First-principles data

Crystal  Space group  Method  Remark  Result  measured
Hf1 S6 Sn2  P3̄1m, #162  HSE06+D3  -  calculated lowest direct bandgap 1.77 eV; D_calc 5.12 g/cm^3; energy relative to competing phases 68 meV/atom  -
F10 H5 Li4 Mg4 Rb3  Cmmm, #65  HSE  -  calculated lowest direct bandgap 7.16 eV; calculated SOC-corrected band gap 7.16 eV  -
YTa3O6  P-62m  HSE  -  calculated lowest direct bandgap 2.59 eV; calculated SOC-corrected band gap 1.98 eV  -
In2 O7 Si2  C2/m, #12  HSE  -  calculated lowest direct bandgap 4.79 eV  -
Ge1 K1 Sb1  R3m, #160  HSEsol  -  calculated lowest direct bandgap 0.96 eV; D_calc 4.15 g/cm^3; energy relative to competing phases 39 meV/atom  -
Se2 W1  P6₃/mmc, #194  HSE06+D3  -  calculated lowest direct bandgap 2.12 eV; D_calc 10.00 g/cm^3; energy relative to competing phases -637 meV/atom  smallest direct gap = 1.73 eV (2H), density = 9.2 g/cm³
Bi2TeS2  Pnma  r²SCAN  -  calculated lowest direct bandgap 1.55 eV  -
Ga1 O4 V1  F4̄3m, #216  r²SCAN  -  calculated lowest direct bandgap 4.20 eV  -
SiC  P63/mmc  r2SCANh  -  calculated lowest direct bandgap 2.80 eV; D_calc 3.06 g/cm^3; energy relative to competing phases 385 meV/atom  SiC (3C, F-43m): smallest direct gap = 6.0 eV (298 K); SiC (phase not stated): density = 3.16 g/cm³ (ceramic, 293 K, sintered)
Sb4O4BrF3  Pm  r2SCAN+rVV10  -  calculated lowest direct bandgap 3.52 eV  -
WO3  P63  r2SCAN+U  -  calculated lowest direct bandgap 2.52 eV  WO3 (P21/c): smallest direct gap = 3.5 eV (direct optical gap, photoelectrochemical)
Mg1 Ni1 O7 P2  P1, #1  HSE  -  calculated lowest direct bandgap 5.03 eV; D_calc 3.62 g/cm^3; energy relative to competing phases 19 meV/atom  -
Ga1 Mn2 Ni1 O6  P1, #1  r2SCANh  -  calculated lowest direct bandgap 1.13 eV; D_calc 5.80 g/cm^3; energy relative to competing phases 53 meV/atom  -
O3 Ti1 Zn1  Ima2, #46  HSE  -  calculated lowest direct bandgap 3.44 eV  O3 Ti1 Zn1 (R-3): band gap = 3.06 eV
Bi1 K1 O6 Ti2  Pma2, #28  HSE  -  calculated lowest direct bandgap 4.07 eV  K0.5Bi0.5TiO3 (alloy, P4mm): optical gap = 3.01 eV (ceramic, direct, (αhν)^2 plot, UV-visible Tauc plot)
Gd1 Nb1 O6 Ti1  Pna2₁, #33  HSE  -  calculated lowest direct bandgap 4.67 eV  -
O9 Sm2 Zr3  C2, #5  HSE  4f levels left out  calculated lowest direct bandgap 5.61 eV; calculated SOC-corrected band gap 5.48 eV  -
Br2 Ni1 Pt1 Se2  P3̄m1, #164  HSE  -  calculated lowest direct bandgap 2.01 eV  -
Ca4HoO(BO3)3  Cm  HSE  4f levels left out  calculated lowest direct bandgap 6.24 eV  -
O12 Sc4 Ti3  R3m, #160  r²SCAN  -  calculated lowest direct bandgap 2.89 eV  -
Co1 In1 Li1 Ta1  F4̄3m, #216  HSE  -  calculated lowest direct bandgap 1.85 eV  -
ordered Mg₂.₇₅Hg₀.₂₅As₂  C2, #5  r2SCANh  -  calculated lowest direct bandgap 1.91 eV; D_calc 3.73 g/cm^3; energy relative to competing phases 25 meV/atom  -
Cu2HgTiSe4  P-42m  HSE  -  calculated lowest direct bandgap 1.93 eV  -
Cd1 Cl2 S4 Sn1 Ti1  P3m1, #156  HSE  -  calculated lowest direct bandgap 1.47 eV  -